First-principles data

UGeSe (I4/mmm, No. 139) (ε_[001] = +0.5%, uniaxial) was studied in DFT (LDA), where its net magnetic moment μ equals 0.58 μB per atom.
CaSnBi2O8 (Imm2, No. 44) was studied in hybrid DFT (HSE06) (remark: doubtful: it includes the strain energy of another functional's geometry), where its ΔE relative to the Cmmm configuration equals 45.04 meV atom⁻¹.
Within DFT (r2SCAN), ordered Hf0.5Ti0.5NiSi (Amm2, No. 38) ((001) plane strained biaxially by -1.5%) is found to have a lattice parameter along the a axis of 3.559 angstrom, a b-axis length of 3.459 angstrom, a lattice parameter c of 13.90 angstrom, a ρ of 7.762 g/cc, an average nearest-neighbor distance of 2.479 angstrom and a minimum first-shell coordination distance d_min of Ti of 2.395 angstrom.
Within HSEsol, CoFe8Ni3 (P2/m, No. 10) is found to have a V/N of 11.6 Å³ per atom.
Pt2PdNiSi4 (Pm, No. 6) was studied in DFT (LDA), where its electronic density of states near the Fermi level (within about 0.2 eV) equals 0.278 states/eV per atom.
Within r2SCAN+rVV10, C5H4N2O3Se2 (P-1, No. 2) is found to have a calculated Eg (direct) of 2.430 eV.
Within DFT (LDA), TiMnCoSn (F-43m, No. 216) is found to have an electronic density of states near the Fermi level (within about 0.2 eV) of 0.298 states/eV per atom and a mean Fermi velocity ⟨vF⟩ of 1.565 10⁵ m/s.
UV2O6 (C2/m, No. 12) was studied in OFR2 (remark: doubtful: it includes the strain energy of another functional's geometry), where its E_form equals -2.82 eV/atom.